Calculated properties

GGA-PBEsol gives a (001) superlattice composed of the perovskites SrTiO3 and CaHfO3 (1 and 1 cation planes in turn, stress-free, space group Pc, pseudocubic axes a ≤ b) (remark: not checked against measurements; omits the quantum motion that keeps real SrTiO3 non-polar) an average polar displacement of Ti along a of 0.115 angstrom, an average polar displacement of Ti along b of 0.115 angstrom and an average Ti polar off-centering along c of 0.078 angstrom.

r2SCAN+rVV10 predicts that TiO2 in the rutile structure with Y on 1 of the Ti sites and H on 1 of the interstitial sites in 16 formula units (most stable of the configurations tested, unstressed P1 structure, axes as in ideal rutile with a ≤ b) (remark: not checked against measurements; the rutile cell can't hold a distortion that may lower it; undoped rutile TiO2 comes out much too soft; includes local shifts around the defects) has an average polar displacement of Ti along a of 0.020 angstrom, an average polar displacement of Ti along b of 0.016 angstrom and an average Ti polar off-centering along c of 0.026 angstrom.

DFT-LDA gives anatase TiO2 with 2 Y for Ti and 2 interstitial H in 8 formula units (lowest arrangement found, stress-free, space group P1, the ideal anatase cell's axes a ≤ b) (remark: not checked against measurements; the anatase cell is partly reconstructed; includes local shifts around the defects) an average polar displacement of Ti along a of 0.013 angstrom, an average polar displacement of Ti along b of 0.015 angstrom, an average Ti polar off-centering along c of 0.052 angstrom and an ionic contribution to the polarization based on formal charges of 7.9 μC cm⁻².

DFT-LDA gives SrTiO3 perovskite (1 Al replacing Ti, 1 H interstitial, 8-f.u. cell) (lowest-energy config. found, stress = 0, SG P1, pseudocubic a ≤ b ≤ c) (remark: not checked against measurements; omits the quantum motion that keeps real SrTiO3 non-polar; includes local shifts around the defects) an average polar displacement of Ti along a of 0.010 angstrom, an average polar displacement of Ti along b of 0.056 angstrom and an average Ti polar off-centering along c of 0.000 angstrom.

r2SCAN+rVV10 gives perovskite CaTiO3 with 2 Ti replaced by Hf in a supercell of 8 formula units (SG P21, 1 SQS cell, unstressed, pc axes a ≤ b ≤ c) (remark: not checked against measurements; includes local shifts around the defects) an average polar displacement of Ti along a of 0.000 angstrom, an average polar displacement of Ti along b of 0.000 angstrom, an average Ti polar off-centering along c of 0.005 angstrom and an ionic contribution to the polarization based on formal charges of 0.2 μC cm⁻².

r2SCAN+rVV10 gives the 8-formula-unit anatase TiO2 cell containing 1 Ca_Ti and 1 oxygen vacancy (V_O) (configuration: lowest energy found, stress: zero, space group: Cm, axes: ideal anatase with a ≤ b) (remark: not checked against measurements; the anatase cell is probably only metastable; includes local shifts around the defects) an average polar displacement of Ti along a of 0.000 angstrom, an average polar displacement of Ti along b of 0.028 angstrom and an average Ti polar off-centering along c of 0.006 angstrom.

DFT-LDA gives perovskite SrTiO3 with 1 In for Ti and 1 F for O in 4 formula units (lowest arrangement found, stress-free, space group P1, pseudocubic axes a ≤ b ≤ c) (remark: not checked against measurements; omits the quantum motion that keeps real SrTiO3 non-polar; includes local shifts around the defects) an average polar displacement of Ti along a of 0.008 angstrom, an average polar displacement of Ti along b of 0.009 angstrom and an average Ti polar off-centering along c of 0.053 angstrom.

r2SCAN+rVV10 predicts that rutile TiO2 codoped with 2 In_Ti and 2 F_O per 8 f.u. (lowest arrangement found, stress-free, space group Amm2, the ideal rutile cell's axes a ≤ b) (remark: not checked against measurements; undoped rutile TiO2 comes out much too soft; includes local shifts around the defects) has an average polar displacement of Ti along a of 0.042 angstrom, an average polar displacement of Ti along b of 0.042 angstrom, an average Ti polar off-centering along c of 0.000 angstrom and an ionic contribution to the polarization based on formal charges of 6.1 μC cm⁻².

DFT-LDA predicts that anatase TiO2 co-doped with 1 Sr and 2 Ta on Ti sites per 8 formula units (most stable of the configurations tested, unstressed, P1 space group, axes in the ideal anatase setting with a ≤ b) (remark: not checked against measurements; includes local shifts around the defects) has an average polar displacement of Ti along a of 0.003 angstrom, an average polar displacement of Ti along b of 0.005 angstrom and an average Ti polar off-centering along c of 0.090 angstrom.

DFT-LDA gives anatase TiO2 co-doped with 1 Sc and 1 V on Ti sites per 16 formula units (most stable of the configurations tested, unstressed, P1 space group, axes in the ideal anatase setting with a ≤ b) (remark: not checked against measurements; includes local shifts around the defects) an average polar displacement of Ti along a of 0.006 angstrom, an average polar displacement of Ti along b of 0.004 angstrom and an average Ti polar off-centering along c of 0.001 angstrom.

DFT-LDA predicts that rutile TiO2 codoped with 1 Y_Ti and 1 F_O per 16 f.u. (most stable configuration found, cell and ions fully relaxed, Cm symmetry, ideal rutile axes (a ≤ b)) (remark: not checked against measurements; the rutile cell can't hold a distortion that may lower it; functionals disagree on how polar it is; undoped rutile TiO2 comes out much too soft; includes local shifts around the defects) has an average polar displacement of Ti along a of 0.007 angstrom, an average polar displacement of Ti along b of 0.007 angstrom and an average Ti polar off-centering along c of 0.004 angstrom.

GGA-PBEsol gives rutile TiO2 with 1 Mg for Ti and 2 F for O in 16 formula units (lowest arrangement found, stress-free, space group Cm, the ideal rutile cell's axes a ≤ b) (remark: not checked against measurements; functionals disagree on whether it's polar; undoped rutile TiO2 comes out much too soft; includes local shifts around the defects) an average polar displacement of Ti along a of 0.001 angstrom, an average polar displacement of Ti along b of 0.001 angstrom and an average Ti polar off-centering along c of 0.019 angstrom.